- NbKRb2O4 (I-42m, No. 121): HSE formation energy -2.23 eV/atom
- AlScZnTe4 (I-4, No. 82): PET-OMAD-S (machine-learned potential) formation energy -0.54 eV/atom
- RuAsP (P2/m, No. 10): WC (remark: doubtful: it includes the strain energy of another functional's geometry) formation energy -0.50 eV/atom
- AlScIn2O6 (C2/m, No. 12): WC formation energy -2.46 eV/atom
- RuScZr (Pmmm, No. 47): PET-OMat-S (machine-learned potential) formation energy -0.40 eV/atom
- Sn2NbTe6 (C2/m, No. 12): HSE06+D3(BJ) (remark: doubtful: it includes the strain energy of another functional's geometry) formation energy -0.20 eV/atom
- CaAgAsS4 (I-4), I-4 order with 78% unlike pairs: HSE formation energy -0.68 eV/atom
- wurtzite MgS (P63mc), started as wurtzite: vdW-DF3-opt2 formation energy -1.58 eV/atom [experiment: MgS (Fm-3m): formation enthalpy = -84.39 kcal/mol (298 K)]
- ordered InSe0.5S0.5 (P2/m, No. 10): AM05 formation energy -0.46 eV/atom
- MgZn3S2Se2 (R3m): r²SCAN formation energy -1.04 eV/atom
- Ni3CoHf4Ge4 (I-42m, No. 121): r²SCAN formation energy -0.70 eV/atom
- Ge3InO (Cmcm, No. 63): r²SCAN formation energy 0.02 eV/atom
- CdAg2Cl4 (C2/m, No. 12): MACE-MPA-0 (machine-learned potential) formation energy -0.83 eV/atom
- CAl4I6O (R3m, No. 160): HSE06+D3(BJ) formation energy -0.59 eV/atom
- Ti3Sb4 (I4/mmm): vdW-DF3-opt1 (remark: doubtful: it includes the strain energy of another functional's geometry) formation energy -0.36 eV/atom
- Pd6Ge2Si (P-62m, No. 189): rMS-RPBEl formation energy -0.67 eV/atom
- MnIr5Ta2 (Amm2, No. 38): BEEF-vdW (remark: doubtful: it includes the strain energy of another functional's geometry) formation energy -0.57 eV/atom
- Pt2Sn5 (R-3m): r2SCAN+rVV10 formation energy -0.33 eV/atom
- C7H3F2Sb (P2_1/m, No. 11): HSE06+D3(BJ) formation energy -0.09 eV/atom
- Re3Si (Fm-3m, No. 225): GGA-PBEsol formation energy 0.11 eV/atom [experiment: Re3Si (phase not stated): formation enthalpy = -12.6 kcal/mol (298 K)]
- V2RuPt (Cmmm): SevenNet-0 (machine-learned potential) formation energy -0.39 eV/atom
- Al5CuPtCo (P4mm, No. 99): RPA@PBEsol (remark: doubtful: it includes the strain energy of another functional's geometry) formation energy -0.40 eV/atom
- Sn2MgPbSeS3 (Cm, No. 8): PET-OMat-S (machine-learned potential) formation energy -0.66 eV/atom
- AlCu3Ta (Cmcm, No. 63): MACE-MPA-0 (machine-learned potential) (remark: doubtful: it relaxed to a cell whose proportions differ from the given one's by over 8%) formation energy -0.04 eV/atom